Al2MnMo (P4mm) was studied in r²SCAN, where its mean atomic volume equals 14 Å^3/atom.